Simulation summary

| crystal | symmetry | case | functional | remark | result |
|---|---|---|---|---|---|
| SrEu4Ag5 | P4/mmm | - | PET-OMat-S (machine-learned potential) | - | Hill shear modulus 14.11 GPa; E<sub>Hill</sub> 37.21 GPa; C<sub>11</sub> 47.55 GPa; C<sub>12</sub> 27.42 GPa; C<sub>13</sub> 27.61 GPa; C<sub>33</sub> 47.05 GPa |
| Sr5Ag | P4/mmm | - | DFT-PBEsol | without LO-TO splitting | highest phonon wavenumber at q = 0 (without LO–TO splitting) 117 cm⁻¹ |
| Ta2SnO6 | C2/c | +2% uniaxial strain along [010] | PET-OMAD-S+D3(BJ) (machine-learned potential) | - | elastic strain energy 2.275 meV/atom; longitudinal stress in uniaxial tension (+) or compression (−) 2.939 GPa |
| TiNbMo2O6 | R3 | - | r2SCAN-L | - | DOS within ~0.2 eV of E<sub>F</sub> 0.235 states/eV per atom; spin polarisation of the electronic states near the Fermi level -79.88 %; maximum local spin moment 1.796 μB |
| Zr<sub>4</sub>NiIrGe<sub>2</sub>Si<sub>2</sub> | #8 | - | BEEF-vdW | - | DOS within ~0.2 eV of E<sub>F</sub> 0.513 states/eV per atom |
| AgCuAlInTe4 | I-4 | - | DFT (r2SCAN) | - | B<sub>0</sub> 49 GPa |
| Hg5Se4Te | P3m1 | -1% uniaxial strain along [0001] | DFT (r2SCAN) | - | unit cell dimension a 4.448 Å; c-axis length 35.92 Å; crystallographic density D<sub>x</sub> 7.804 g/cm3; mean nearest-neighbour (NN) spacing 2.693 Å; shortest Te–neighbor distance in the first coordination shell 2.791 Å; distance from Te to its farthest first-shell neighbor 2.850 Å |
| SbO<sub>2</sub>IF<sub>8</sub> | #14 | under 8 GPa pressure | DFT (LDA) | - | min. optical phonon freq. at Γ (imag. as negative) 70.89 cm⁻¹ |
| Fe<sub>3</sub>Mo | #223 | - | LAK | doubtful | magnetic moment 1.48 Bohr magnetons per atom |
| LaPtSnSi | #63 | - | DFT-PBEsol | - | heat of formation -1.03 eV/atom |
| Sn<sub>2</sub>C<sub>11</sub>Si | #160 | - | DFT-PBEsol | - | volume 8.8 A^3/atom |
| orthorhombic-I HfO<sub>2</sub> | - | [001]–[010] shear strain: +4.5% | DFT (r2SCAN) | - | CBM effective mass 1.21 m_e |